Computed values

| crystal | symmetry | system | functional | remark | result |
|---|---|---|---|---|---|
| the aqueous cleavage of the Si-O bond of Si(CH3)2-O in the ring Si(CH3)2O(SiH2O) (a cluster model of a low-k organosilicate) by OH⁻ | - | 3 further explicit waters, etchant at 1 mol/L, direct path with no adduct | ωB97M-V/C-PCM//B3LYP-D4 | this method missed its lab check; the change with temperature is unreliable | base-10 logarithm of the per-bond Eyring rate in s⁻¹ at 80 °C and an etchant concentration of 1 mol L⁻¹ 5.6 |
| Mo | Im-3m | Cr on Mo's site at the ⟨100⟩ edge dislocation, Burgers vector ⟨100⟩, line along ⟨011⟩, glide plane (011), one defect per 8.9 Å of line | PBEsol | - | d_NN(Cr) at the dislocation core 2.43 angstrom; Löwdin charge on Cr at the dislocation core 0.27 e; distance of the lowest-energy site from the dislocation core centre 1.7 angstrom; excess Voronoi volume of the lowest-energy site, evaluated in the undecorated dislocation core -6.2 % |
| amorphous La2Hf2O7 | - | reaction Hf-O + H2 → Hf-H + H-O of one molecule with one Hf-O bond, at one 1.98 Å bond picked for a low transition state, with the attacked Hf bonded to 6 O, and the leaving O to 1 Hf and 2 La at angles of 106° and 128° to the bond | r2SCAN+rVV10 | a learned potential made the glass; the energy may include a settling of the glass | zero-point energy correction to the pre-reaction complex energy (relative to the free gas and the empty glass) 0.17 eV |
| cubic BeSe | F-43m | (100) surface plane, relaxed 1×1 slab, t = 18.1 Å, layer spacing d = 1.29 Å at the cut, as-cleaved Se/Be surfaces, uppermost Be on the Be surface | r2SCAN | may depend on the slab's thickness | vertical shift from the bulk lattice site (positive towards the vacuum) -0.12 angstrom; in-plane shift Δr_∥ from the bulk lattice site 0.00 angstrom; net Bader charge 1.04 e; closest Be-Se contact 2.165 angstrom; magnetic moment on the atom 0.24 μB |
| Mo3Si | Pm-3n | Cr3Si-type structure, in shear on (001) along [010], other stresses relaxed | r2SCAN | - | shear stress (true) at 21% applied shear strain 20.6 GPa; shear stress (true) at 24.5% applied shear strain 21.9 GPa; shear stress (true) at 28% applied shear strain 23.0 GPa |
| 4H-SiC | - | Cl_{C}–Be_{Si} pair, 4H, q = -1, Si site (4 × C at 1.88–1.89 Å) + C site (4 × Si at 1.88–1.90 Å) | r2SCAN | such values missed their lab check; the frozen core may make Si's shifts 10 to 20% too large | initial-state Si 2p core-level binding-energy shift relative to the perfect crystal, averaged over 2 atoms 2.8 Å from the defect center 0.66 eV; initial-state Si 2p core-level binding energy shift relative to the pristine crystal, averaged over 2 atoms at 3.1 Å from the defect center (lower value of 2 inequivalent site types at that distance) -0.57 eV; initial-state ΔE_B(Si 2p) w.r.t. perfect crystal (avg. of 3 atoms at r = 3.1 Å from defect center, higher-valued of 2 site types at this r) -0.38 eV; initial-state Si 2p BE shift vs. pristine bulk (one atom, 3.2 Å from defect center) -1.00 eV; initial-state Si 2p core-level binding-energy shift relative to the perfect crystal, averaged over 3 atoms 3.7 Å from the defect center -0.50 eV |
| beta-Si3N4 | - | H_{i}–O_{N} pair, N site with 3 Si ligands, mean bond length 1.74 Å, net spin moment 0 μB when the charge is -2 and 1 μB when it is -3, metastable geometry at charge -2 | HSE06 | it has rearranged away from the named sites; one charge is never the lowest (negative U); the pair isn't bound at some charges; such energies were too low in their lab check | vertical photoionisation energy for electron release from charge state -3 1.50 eV; vertical optical emission energy, defect to valence band, charge -3 before capture 4.26 eV |
| single-layer NbOI2 sheet with the NbOI2-type lattice | - | +4% strain along the halide-bridged axis only, chain axis clamped, geometry relaxed from a polar starting point | PBEsol | not checked against measurements; it has no polar well | energy of the valence band top measured from the vacuum level above -5.184 eV; CBM vs. vacuum (top surface) -4.656 eV |
| reaction Ru(EtCp)2* → Ru(EtCp)* + (EtCp)* on Ru(0001) precovered with 3.8 CO per nm² | - | lateral cell area: 1.59 nm² | rev-vdW-DF2 | this method missed its lab check on clean surfaces' barriers; the clean surface's value is doubtful; the saddle is mainly another motion than the bond's breaking | transition-state energy relative to that on the clean surface, both referenced to the gas phase -0.71 eV |
| hydroxylated monoclinic HfO2(-111) slab carrying 2.3 terminal OH groups, 2.3 bridging OH groups and 2.3 H2O molecules per square nanometer of surface | - | surface Hf atom (bonded to 6 O, and to S of the adsorbate; 1.9 Å below the adsorbate-free surface's top heavy atom) beside reacted H2S (split into SH (on Hf) and H (on O)), areal coverage of 0.76 per square nanometer | r2SCAN ΔSCF on r2SCAN+rVV10 geometries | its lab check passed, but had no case like this; other products may be lower; less sure for a transition metal in a compound | XPS chemical shift of Hf 4f7/2 from the substrate component 0.15 eV; initial-state contribution to the Hf 4f7/2 core-level shift relative to the substrate peak 0.11 eV; final-state (screening) contribution to the Hf 4f7/2 binding energy shift from the substrate line 0.04 eV |
| N vacancy near the Si3N4/polar-GaN interfaces | - | a-Si3N4/GaN(0001) Ga-face, interface 1, 5.1 Å into the a-Si3N4 | r2SCAN | one site in one model; one charge is only metastable; the glass itself may hold the carrier; includes a wider rearrangement of the stack; its rebonding leaves an atom further out short of a bond; the same calculation in HSE06 missed its lab check | ε(+3/+1) − E_VBM, GaN 0.40 eV |
| (100)-oriented orthorhombic Hf0.5Zr0.5O2 on amorphous SiO2 | - | Zr atom (bonded to 7 O at 1.99 to 2.70 Å; 6.2 Å from the defect's centre; 1.3 Å into the orthorhombic Hf0.5Zr0.5O2 from the interface) at interstitial H (charge +1; 2.1 Å into the amorphous SiO2 from the interface) in a stack | PBEsol ΔSCF on HSE06 geometries | atoms' shifts narrowly missed their lab check; one small model of the interface; the alloy is an ordered stand-in | ΔBE (Zr 3d, same atom, with defect minus without) 0.24 eV; initial-state contribution to the Zr 3d core-level shift relative to the same atom without the defect 0.23 eV; core-hole screening contribution to the Zr 3d shift with respect to the same atom in the absence of the defect 0.01 eV |
| Si on Hf's site near the interface of Hf0.5Zr0.5O2/SiO2 on Si(001) | - | 0.8 Å into the amorphous SiO2 from interface 2, the first interface of SiO2 with Hf0.5Zr0.5O2, at a site bonded to 5 O | HSE06 | one site in one model | M_tot (spin) for charge state -1 1 μB; Si–O bond length, the shortest bond of the Si atom, in charge state -1 1.699 angstrom; atomic charge of Si in the intrinsic atomic orbital basis, charge state -1 1.33 e; largest Hirshfeld-projected spin on any one atom, an Si atom, charge state -1 0.63 μB |
| clean Ir(111) | - | W atom (bonded to 4 N, and to Ir of the surface) of intact adsorbed W(NtBu)2(NMe2)2, areal coverage of 0.63 per square nanometer | PBEsol ΔSCF on r2SCAN+rVV10 geometries | not checked against measurements; less sure for a transition metal in a compound | core-level W 4f7/2 binding-energy shift (relative to W bonded to 4 N in gaseous W(NtBu)2(NMe2)2, after adding the adsorbate-free surface's work function) 0.13 eV |
| tetragonal HfSiO4 | I41/amd | H_{i}–Al_{Si} pair, charge-state-specific ground-state geometry | r2SCAN | not checked against measurements | lowest principal value of the force dipole tensor at defect charge q = 0 (positive when it dilates the crystal) 4.1 eV; median of the three elastic dipole tensor eigenvalues for the defect with charge 0 (positive when the crystal tends to expand) 9.4 eV; maximum eigenvalue of the elastic dipole tensor P_ij for q = 0 (positive = expansive) 12.9 eV |
| gaseous SnH3(hmds) | - | name: (bis(trimethylsilyl)amido)trihydridotin | ωB97M-V//ωB97X-D3(BJ) | - | Sn 5p weight in the excess-electron MO of the relaxed anion 42 %; Sn 5s weight in the excess-electron MO of the relaxed anion 19 %; H 1s weight in the excess-electron MO of the relaxed anion 17 %; N 2p weight in the excess-electron MO of the relaxed anion 12 %; r.m.s. radius of the attached electron's orbital in the geometry-optimised anion 2.2 angstrom |
| Si dangling bond bonded to two Si atoms and one Ge atom near the SiO2/strained Si0.75Ge0.25(110) interface, Si0.75Ge0.25 at the in-plane lattice constant of Si | - | 0.8 Å into the Si0.75Ge0.25 from interface 2, total charge 0, reaction: Si• + HF → Si-F + H | HSE06 | one path at one site in one model; not checked against measurements | energy of the separated products relative to the separated reactants 0.65 eV |
| amorphous In-Ga oxide (In:Ga = 1:2) | - | nearest metal to an H on metal at an O vacancy holding one H (charge -1; with two electrons trapped on metals) | r2SCAN ΔSCF | not checked against measurements; a learned potential made the glass; without the cell's charged background, about 0.2 eV higher per unit of positive charge; some sites may ionize in a larger cell; some sites aren't minima in HSE06; some sites include a lasting rearrangement of the glass; most sites are probably less stable than at charge +1 | Ga 2p ⟨ΔE_b⟩ over 21 Ga sites (zero at the mean Ga binding energy of the film without defects) -0.14 eV; minimum Ga 2p core-level binding-energy shift over 21 Ga sites (relative to the Ga mean in the defect-free film) -0.50 eV; Ga 2p chemical shift with respect to the average Ga 2p binding energy in the defect-free film, highest of 21 sites where that atom is gallium 0.33 eV; average Ga 2p BE shift for the 12 sites with 3 O and 1 H nearest neighbors (vs. the Ga mean in the defect-free film) -0.19 eV; average Ga 2p BE shift for the 9 sites with 4 O and 1 H nearest neighbors (vs. the Ga mean in the defect-free film) -0.08 eV |
| cleavage of the Sc–O bond by H3PO4 in water for the Sc(OH)2(H2O)-OSc(OH)2(H2O) cluster model of Sc2O3 | - | plus 3 explicit H2O, etchant conc. 1 M, route beginning with attachment of the incoming group to the metal | ωB97M-V/C-PCM//B3LYP-D4 | this method missed its lab check; includes the metal's uptake of water; the metal may hold too few waters; forms with a further bridge, which can be much lower, were left out | relative Gibbs energy of TS1 (Sc-O formation, 25 °C, separated reactants taken as zero) -123.7 kJ mol⁻¹; ΔG_TS2 (Sc-O breaking + H transfer, T = 25 °C, relative to the free reactants) -129.9 kJ mol⁻¹; free energy of the product complex with respect to the isolated reactants at 25 °C -131.2 kJ mol⁻¹ |
| Ge–Si bond-breaking reaction in the etching of SiGe by aqueous OH⁻ with N(CH3)4⁺, modeled by the Ge(SiH3)3-SiH3 cluster | - | 3 more waters included explicitly, 1 mol dm⁻³ etchant with its components already associated, proceeds directly with no adduct | ωB97M-V/C-PCM//B3LYP-D4 | this method missed its lab check; in ωB97M-V/SMD it lies below a neighboring minimum, so is no barrier from that side | relative Gibbs free energy of TS1 (Ge-O bond making, Ge-Si bond breaking, 25 °C, separated reactants = 0) 122.2 kJ mol⁻¹ |
| bulk crystalline CuCl2 | C2/m | etch reaction CuCl2(s) + SMe2(g) → CuCl2(SMe2)(g) | RPBE//r2SCAN+rVV10 | only r2SCAN+rVV10 has a lab check's verdict | overall reaction energy per atom removed -0.31 eV |
| intermediate no. 3 in the aqueous reaction of the HF2⁻ anion that cleaves the Si-Sn bond of SiH2(OH)-SnH3, a SiGeSn cluster model | - | 3 further explicit waters, etchant at 1 mol/L, associative path; at this point: with the bond broken and a new group on the center | ωB97M-V/SMD//B3LYP-D4 | - | IAO charge on the central Si atom 1.45 e; IAO atomic charge on the departing Sn atom -0.19 e |
| diamond(100)-(2×1) with F on both atoms of every dimer, one each | - | etch step (*C)2(*CF)CF + F(g) → (*C)(*CF)CF2 + *C• (F• breaking the C-C back bond), A = 1.01 nm² per surface cell | transition-state theory on HSE06-D3(BJ)//r2SCAN+rVV10 | this method missed its lab check on barriers; semilocal DFT tends to lower or remove radicals' barriers | log10 of the rate in s⁻¹ at which a free site reacts over the barrier with the gas at 1 Torr, 25 °C -50.7; log10 of the rate in s⁻¹ at which a free site reacts over the barrier with the gas at 1 Torr, 250 °C -27.4; log10 of the rate in s⁻¹ at which a free site reacts over the barrier with the gas at 1 Torr, 600 °C -14.9 |
| interstitial O near the a-HfO2/a-InGa3Zn2O8 interface | - | 2.5 Å deep in amorphous HfO2 measured from interface 1, +2 state with 2 Hf and 1 O neighbours, -2 state with 3 Hf and 1 Zn neighbours | HISS | one site in one model; the defect moves or rebonds away from this site; its depth differs with its charge; the same calculation in HSE06 missed its lab check | defect effective U parameter centered on charge state +1 -0.51 eV |